First-principles data

## 3C-SiC, N_C–C_Si pair, 3C polytype, charge 0, spin 1/2, about C3v symmetry, nucleus: C with 3 C at 1.56 Å, part of the defect and with the most spin
DD-PBE0 on HSE06 geometries results
isotropic HFCC for ¹³C: 63.8 MHz
dipolar part of the ¹³C hyperfine interaction, (A∥ − A_iso)/2: 40.6 MHz
spin density integrated over the atom's Voronoi cell: 0.381 electrons

## C in Fd3̄m, point defect Ru_C, charge -1, spin 1/2, about C3v symmetry, nucleus: C with 4 C at 1.50 to 1.56 Å and 1 Ru at 2.47 Å, 2.47 Å from the atom with the most spin, mean of 3 alike
HSE06 hybrid DFT results
isotropic HFCC for ¹³C: -9.97 MHz
dipolar part of the ¹³C hyperfine interaction, (A∥ − A_iso)/2: -0.70 MHz
spin density integrated over the atom's Voronoi cell: 0.008 electrons
net s-electron spin within the atom's projector augmented-wave sphere: -0.002 electrons
atomic p spin population ρ_p (PAW sphere): -0.007 electrons